{"compound": "β-Si3N4(0001) with 6.0 NH2 and 6.0 NH per nm²", "system": "surface N atom (bonded to 2 H and Si, and to Hf of the adsorbate; donating an H bond to N; 0.1 Å above the adsorbate-free surface's top heavy atom; one of 3 alike) beside the adsorbed product of the step Hf-N-H* + AlCl3 → Hf-N-AlCl2* + HCl (earlier: HfCl4 binds at N-H and loses Cl as HCl, then NH3 replaces the grafted group's Cl with NH2, releasing HCl (three times)), coverage 0.67 per nm²", "method": "r2SCAN+rVV10", "remark": "the product may have lower forms", "d_min(N–H) [Å]": 1.01, "largest bonded N–H distance [Å]": 1.02, "bonded N–Si distance [Å]": 1.76, "bond length between surface N and adsorbate Hf [Å]": 2.62, "H···acceptor distance of the hydrogen bond donated to N [Å]": 2.16}
{"compound": "amorphous SiO₂ with a surface OH density of 4.1 nm⁻²", "system": "N atom (in C3H10N, which has no bond to the surface; bonded to 2 H and 2 C; donating 2 H bonds to O) of reacted HNEtMe (turned into C3H10N (with H from the slab, with no bond to the surface)), surface coverage 0.69 nm⁻²", "method": "r2SCAN+rVV10", "remark": "one small patch, and a learned potential made the glass; the surface is metastable, as it has a lower form; other products may be lower", "d_min(N–H) [Å]": 1.02, "largest bonded N–H distance [Å]": 1.14, "d_min(N–C) [Å]": 1.47, "largest bonded N–C distance [Å]": 1.49, "shortest H···O distance as hydrogen-bond donor [Å]": 1.38, "vertical offset Δz from the highest non-H atom of the pre-adsorption surface [Å]": 0.2}